When calcite calcium carbonate in No. 167 (P = 8 GPa) is calculated with HSE06, the calculated bandgap energy is 7.25 eV.

We ran evGW0@PBEsol on Sr4SnTe5 in I4/mmm (+1.5% uniaxial strain along [001]) and found that its calculated bandgap energy is 1.27 eV.

When barium titanium oxide in No. 38 ([001]–[010] shear strain: +1.5%) is calculated with MGGAC, the calculated bandgap energy is 2.80 eV. Experiment gives BaTiO3 (P4mm) a band gap of 3.3 eV (n-type).

We ran HSE03+SOC on the calcium scandium nickel arsenide CaScNi2As2 in No. 164 (in the unit cell of CaYNi2As2) and found that its calculated bandgap energy is 0.00 eV.

We ran vdW-DF-cx on FrPtF6 in R-3m (+2% biaxial strain in the (0001) plane, other dimensions held) and found that its calculated bandgap energy is 0.00 eV.

We ran HSE06 on the Hf-Ir-Al compound Hf2IrAl3 in No. 166 and found that its calculated bandgap energy is 0.00 eV.

We ran TM on RuC2 in Immm and found that its calculated bandgap energy is 0.00 eV.

We ran HSE06 on CaZrHf2O7 in C2 (-1% biaxial strain in the (001) plane) and found that its calculated bandgap energy is 6.22 eV.

We ran QSGW on CaAs2O6 in No. 162 and found that its calculated bandgap energy is 7.63 eV.

We ran LDA on Mo4SSe5Te2 in No. 6 and found that its calculated bandgap energy is 0.57 eV.

When the vanadium zirconium titanium nitride VZr3Ti2N6 in No. 164 (in the unit cell of HfZr3Ti2N6) is calculated with HSE12, the calculated bandgap energy is 0.00 eV.

When Sc6P3TeSe2 in No. 12 is calculated with TM, the calculated bandgap energy is 0.00 eV.

We ran HISS+SOC on bismuth trioxide in No. 167 and found that its calculated bandgap energy is 3.33 eV. In experiments on Bi2O3 (α, P21/c), the band gap is 2.84 eV (powder).

When Cd3STe2 in No. 186 is calculated with PBE0-1/3, the calculated bandgap energy is 2.19 eV.

We ran HISS on Cd2Mg3S2Te3 in No. 160 (+2% biaxial strain in (0001), no Poisson relaxation) and found that its calculated bandgap energy is 1.84 eV.

We ran r²SCAN+D4 on Ba2CaO3 in C2/c (+3.6% shear strain between [001] and [010]) and found that its calculated bandgap energy is 3.75 eV.